Q: What does r²SCAN+rVV10 give for MgHBr (Pbca)?
A: The conduction-band effective mass is 0.55 m₀.

Task: estimate the r²SCAN+rVV10 result for Tl2GeIBrCl2 (I4mm).
Answer: conduction-band effective mass 0.32 m₀

Task: estimate the r²SCAN+rVV10 result for YZnInTe3 (Pnma).
Answer: conduction-band effective mass 0.50 m₀

Task: estimate the r²SCAN result for Cs2PbGeO4 (Pmmn).
Answer: conduction-band effective mass 1.40 m₀

Task: estimate the r²SCAN result for Gd2WO6 (C2/c).
Answer: conduction-band effective mass 6.00 m₀

Q: What does r²SCAN+rVV10 give for HoI2Cl (C2/m)?
A: The conduction-band effective mass is 1.40 m₀.

Q: What does r²SCAN+rVV10 give for AuS2Cl2 (P-1)?
A: The conduction-band effective mass is 1.40 m₀.

Task: estimate the r²SCAN result for Na2CdOTe (P4/mmm).
Answer: conduction-band effective mass 0.18 m₀

Task: estimate the r²SCAN+rVV10 result for C7H9CuMo3N5O10 (P2_1/m).
Answer: conduction-band effective mass 13.00 m₀

Q: What does r²SCAN give for SrHo2S4 (Pnma)?
A: The conduction-band effective mass is 0.52 m₀.

Task: estimate the r²SCAN result for Cs2TlCuF6 (Fm-3m).
Answer: conduction-band effective mass 6.00 m₀

Task: estimate the r²SCAN result for BaPbBr2F2 (P4mm).
Answer: conduction-band effective mass 0.44 m₀

Task: estimate the r²SCAN result for yttrium(III) fluoride (Cmcm).
Answer: conduction-band effective mass 1.60 m₀

Task: estimate the r²SCAN result for Nb2Si2O8(SO4) (Cc).
Answer: conduction-band effective mass 6.40 m₀

Task: estimate the r²SCAN+rVV10 result for CsGaSnS4 (P2_1/m).
Answer: conduction-band effective mass 1.30 m₀

Q: What does r²SCAN give for CaScS2F (P4/nmm)?
A: The conduction-band effective mass is 0.46 m₀.

Task: estimate the r²SCAN+rVV10 result for Fr2LiBr3 (Cmcm).
Answer: conduction-band effective mass 0.33 m₀

Task: estimate the r²SCAN+rVV10 result for C5H10ErNO8 (P2_1).
Answer: conduction-band effective mass 7.80 m₀

Q: What does r²SCAN give for LiSr2GeH (P2_1/m)?
A: The conduction-band effective mass is 0.78 m₀.

Task: estimate the r²SCAN result for La2OSeF2 (P6_3/m).
Answer: conduction-band effective mass 0.94 m₀

Task: estimate the r²SCAN+rVV10 result for KAs2 (C2/m).
Answer: conduction-band effective mass 0.21 m₀

Task: estimate the r²SCAN+rVV10 result for Sr3PbBr8 (C222).
Answer: conduction-band effective mass 1.30 m₀

Task: estimate the r²SCAN+rVV10 result for RbAgScCl6 (C2).
Answer: conduction-band effective mass 6.80 m₀

Q: What does r²SCAN give for AgSc5S8 (F-43m)?
A: The conduction-band effective mass is 0.78 m₀.

Q: What does r²SCAN+rVV10 give for C11H12ClNO3 (P-1)?
A: The conduction-band effective mass is 8.60 m₀.

Task: estimate the r²SCAN+rVV10 result for K2Na3SiP3 (Pnma).
Answer: conduction-band effective mass 0.73 m₀

Task: estimate the r²SCAN+rVV10 result for Cs2AgPuI6 (C2/m).
Answer: conduction-band effective mass 15.00 m₀

Task: estimate the r²SCAN result for dimagnesium silicate (Cmc2_1).
Answer: conduction-band effective mass 0.39 m₀

Task: estimate the r²SCAN+U result for Rb2ZnNiF6 (Fm-3m).
Answer: conduction-band effective mass 2.80 m₀

Q: What does r²SCAN+rVV10 give for W3Se2S4 (P-6m2)?
A: The conduction-band effective mass is 0.45 m₀.

Q: What does r²SCAN+rVV10 give for KYMnS3 (Cmcm)?
A: The conduction-band effective mass is 3.00 m₀.

Task: estimate the r²SCAN result for Rb2LaPuO6 (Fm-3m).
Answer: conduction-band effective mass 18.00 m₀